the gas-phase oxidative addition Ir(EtCp) + CH3CH2I → Ir(C2H5)(EtCp)I was studied in ωB97X-D3(BJ), where its Ir Hirshfeld charge (product) equals 0.14 e.